beryllium cadmium telluride (Be2CdTe3) (I4/mmm) by SevenNet-0 (machine-learned potential) => E_f 0.0 eV atom⁻¹
InGa3Sb2As2 (R3m), at 8 GPa by DFT (r2SCAN) => bulk elastic modulus 93 GPa